{"formula": "a-InZnO (In:Zn = 1:2)", "case": "O atom (bonded to 1 In and 3 Zn; 3.42 Å from the defect) at an O vacancy with two H 4.1 and 4.2 Å away (charge 0; as two H on metals; the missing O was bonded to 4 In; the metals nearest to the vacant site are In at 2.3 Å, In at 2.6 Å, In at 2.6 Å, In at 2.8 Å and Zn at 3.0 Å)", "xc": "DFT-r2SCAN", "remark": "such values missed their lab check; a learned potential made the glass", "¹⁷O NMR quadrupolar coupling parameter C_Q [MHz]": 1.76, "asymmetry parameter η of the electric field gradient tensor": 0.59}
{"formula": "the aqueous equilibrium [Au(C6H5N3)(H2O)3]³⁺ ⇌ [Au(C6H5N3)(OH)(H2O)2]²⁺ + H⁺", "case": "ligand, in any protonation state: benzotriazole", "xc": "ωB97M-V/SMD//B3LYP-D4 with 12 explicit outer waters", "remark": "this method missed its lab check; the method's mean absolute error on like measurements is 1.6 log units", "acid ionization constant (pK_a) at 25 °C": -4.7, "Δ_rG° at 25 °C [kJ/mol]": -27.0}